Calculated properties

We ran HSE06 hybrid DFT on a (100) slab of tetragonal Cd$_3$Zn$_2$Te$_5$ (I$\bar{4}$m2, No. 119) (film 6.7 angstroms in thickness) and found that its electron affinity χ is 3.40 eV.
When a (100) slab of tetragonal Cu$_2$CdSiS$_4$ (I$\bar{4}$2m, No. 121) (film 13.5 angstroms in thickness) is calculated with HSE06 hybrid DFT, the electron affinity χ is 4.83 eV.
When a (010) slab of monoclinic Rb$_2$TiBr$_4$I$_2$ (C2/m, No. 12) (film 7.5 angstroms in thickness) is calculated with AM05, the electron affinity χ is 4.48 eV.
We ran sX-LDA on a (001) slab of orthorhombic SrPb$_2$F$_6$ (Immm, No. 71) (film 6.2 angstroms in thickness) and found that its electron affinity χ is 2.10 eV.